Simulation summary

rhombohedral FeZnZr2O6 (R3)
functional: DFT-PBEsol
formation energy from the elements: -2.5 eV/atom

tetragonal FeAlSn (I4mm), using the FeAlGe cell parameters
functional: DFT-PBEsol
incompressibility: 249 GPa

CuB2GeO6 (R-3)
functional: MACE-MPA-0 (machine-learned potential)
formation energy from the elements: -1.9 eV/atom

trigonal Pb3GeSn2 (P3m1)
functional: DFT-HSE06
D(E) averaged from about 0.4 eV below to about 0.4 eV above E_F: 0.171 states/eV per atom